Calculated properties

crystal & space group & theory & lowest ω_opt(Γ) (< 0 if imaginary) [cm^-1] & mean phonon thermal conductivity κph at a temperature of 300 K [W/(m K)] & lattice contribution to the thermal conductivity normal to the c axis at room temperature [W/(m K)] & orientation-averaged phonon thermal conductivity at room temperature for isotopically pure material [W/(m K)] \\
\hline
Zn6S5Se & P3m1 & PBEsol & 38.50 & 18.62 & 20.58 & 19.78 \\